First-principles data

B2GP-PLYP-D3(BJ)//ωB97X-D3(BJ) gives the SnHCl2⁺ + H + 2e⁻ channel in electron ionization of gaseous SnH2Cl2 (remark: not checked against measurements) a reaction threshold energy from thermochemistry at 0 K of 11.16 eV. ωB97M-V//ωB97X-D3(BJ) gives the gas-phase dissociative ionization e⁻ + iPrCpH → iPrCp⁺ (rearranged) + H + 2 e⁻ (parent molecule: 1-isopropylcyclopentadiene) a reaction threshold energy from thermochemistry at 0 K of 10.44 eV.